hexagonal LaPdSiH (No. 187) by r²SCAN → total magnetic moment per atom 0.00 μ_B/atom
Sc2TiN3 (Immm) by r²SCAN → bulk elastic modulus 239 GPa
half-Heusler VCoSb(100) by r²SCAN → workfunction 3.97 eV
Zr3AlO (Pm-3m) by r²SCAN+rVV10 (remark: the magnetic order is undecided) → maximum on-site magnetic moment 0.09 Bohr magnetons, μ_0M_s 0.10 T, abs(P(EF)) 4 %, lowest energy among non-FM spin configurations, referenced to FM 1 meV per magnetic atom